Computed values

* a free-standing (111) film of 2 cation layers cut from polar orthorhombic (Pca21) HfO2, polar axis c, 1×2 cell, with 1 × (O²⁻ added on the positive face and O²⁻ taken off on the negative face) per 90 Å² cell, faces named by its polarization as cut: r2SCAN+rVV10 (remark: not checked against measurements; the film left that phase as it relaxed, and what it became depends on the search) surface excess energy per unit area relative to the parent crystal, averaged over both sides 1.453 J m⁻², energy with respect to the bulk monoclinic (P21/c) phase 1063.5 meV per cation, energy of the modified slab minus that of the bare slab, per pair of charges added to the faces -1.682 eV, ΔE_vac (P+ surface minus P− surface) 0.03 eV